the RPA on formation and cohesion (on PBEsol's orbitals) run on rocksaline MgMoN2 finished: energy of formation from the elements within the RPA = -0.94 eV atom⁻¹, cohesive energy E_coh from ACFDT-RPA = 5.29 eV atom⁻¹
the RPA on formation and cohesion (on PBEsol's orbitals) run on intermetallic RuOsIrBe (P4mm) finished: energy of formation from the elements within the RPA = -0.17 eV atom⁻¹
the RPA on formation and cohesion (on PBEsol's orbitals) run on half-Heusler MgCuSn (remark: from white Sn) finished: energy of formation from the elements within the RPA = -0.22 eV atom⁻¹